{"formula": "HfSn₃SSe₇", "sg": "P3m1", "xc": "TASK", "effective mass of electrons [m_e]": 0.52}
{"formula": "K₂MgCdP₂", "sg": "P4̄m2", "xc": "GGA-PBEsol", "ΔE_f [eV per atom]": -0.5}
{"formula": "Li₂TlAsS₄", "sg": "I4̄2m", "xc": "r²SCAN", "ΔE_f [eV per atom]": -0.8}
{"formula": "Ni3Sb", "sg": "Pm-3m", "xc": "HSE", "remark": "without LO-TO splitting", "top zone-centre optical mode [cm^-1]": 254}
{"formula": "MgCd₃Te₄", "sg": "Pmm2", "xc": "GGA-PBEsol", "remark": "without LO-TO splitting", "top zone-centre optical mode [cm^-1]": 251}
{"formula": "Zr₃S₂Se₃Te", "sg": "P3m1", "xc": "rVV10", "C33 [GPa]": 43.73, "C44 [GPa]": 10.52, "Hill-averaged Poisson ratio": 0.246}
{"formula": "ZnHg₃S₂Te₂", "sg": "R3m", "xc": "r²SCAN", "ΔE_f [eV per atom]": -0.3}
{"formula": "Cs₂Na₃LiSbAs", "sg": "Pm", "xc": "r²SCAN", "remark": "without LO-TO splitting", "top zone-centre optical mode [cm^-1]": 279}
{"formula": "NaYO2", "sg": "P63/mmc", "xc": "DSH", "calculated minimum vertical band gap [eV]": 7.351}
{"formula": "LiTiPtGa", "sg": "F4̄3m", "xc": "MACE-MPA-0 (machine-learned potential)", "aggregate compressional wave velocity V_P [km s⁻¹]": 5.091, "transverse acoustic velocity v_T in polycrystalline form [km s⁻¹]": 2.689, "Debye characteristic temperature from elastic data [K]": 367.4}
{"formula": "TiOs₂Sn", "sg": "Fm3̄m", "xc": "HSE", "B_0 [GPa]": 267}
{"formula": "Sr₂FeTaO₆", "sg": "Fm3̄m", "xc": "PBEsol+SOC", "remark": "not the ground state", "DOS near E_F (about ±0.2 eV) [states/eV per atom]": 0.189, "largest atomic spin magnetic moment [μ_B]": 3.899, "maximum absolute local orbital moment [μ_B]": 0.031}
{"formula": "Ga2AlP3", "sg": "C222", "case": "on the lattice of Ga2AlAs3", "xc": "evGW@r2SCAN", "calculated minimum vertical band gap [eV]": 2.395}
{"formula": "In3AlS6", "sg": "Cm", "xc": "HSE06+D3(BJ)", "volume [A^3/atom]": 21}
{"formula": "Sc₃As₂S", "sg": "P3̄m1", "case": "+3.6% biaxial (0001) strain at constant perpendicular cell length", "xc": "GGA-PBEsol", "remark": "without LO-TO splitting", "top zone-centre optical mode [cm^-1]": 264}
{"formula": "SbVO₄", "sg": "I4₁/amd", "xc": "GGA-PBEsol", "remark": "doubtful", "effective mass of electrons [m_e]": 0.81}
{"formula": "V₂Pt₃Zn", "sg": "P4/mmm", "case": "uniaxial strain ε = +1.5% along [001]", "xc": "HSE", "calculated E_g [eV]": 0.0}
{"formula": "Nb₄Ru", "sg": "Fmmm", "xc": "r2SCAN+rVV10", "DOS near E_F (about ±0.2 eV) [states/eV per atom]": 1.049}
{"formula": "BeZn₄SeTe₄", "sg": "Imm2", "case": "biaxial ε_∥ = +1%, (100) plane", "xc": "PBEsol+U", "calculated E_g [eV]": 1.5}
{"formula": "Mg₃ZnSe₄", "sg": "R3̄m", "case": "under 7.5 GPa", "xc": "RS-DDH", "calculated minimum vertical band gap [eV]": 2.417}
{"formula": "MgHfPtZn", "sg": "F4̄3m", "case": "biaxial ε_∥ = +0.75%, (001) plane", "xc": "TM", "DOS near E_F (about ±0.2 eV) [states/eV per atom]": 0.441, "average v_F [10⁵ m/s]": 4.225, "strain energy E_s [meV per atom]": 0.636, "average in-plane stress (tensile positive) [GPa]": 0.939}
{"formula": "Ti4MoPd3", "sg": "P4/mmm", "xc": "r2SCAN-L", "volume [A^3/atom]": 16}
{"formula": "FeRhCoSi", "sg": "F4̄3m", "case": "+2% [001] uniaxial strain, lateral dimensions fixed", "xc": "HSE12s", "calculated E_g [eV]": 0.0}
{"formula": "Ni₂Ag₅", "sg": "C2/m", "xc": "r²SCAN", "avg. NN distance at the Ni site (12 neighbors) [angstrom]": 2.756}